crystal  space group  case  method  length of lattice vector a [angstrom]  unit cell dimension b [angstrom]  unit cell dimension c [angstrom]  mean dopant–neighbour distance over the 6 closest atoms [angstrom]  relative variation of the volume per atom [%]
HfTi5N4O6  Cm  Zr substituting for Ti (site 2 of 5), 1 in 15  DFT-HSE06  9.972  3.865  9.896  2.113  1.278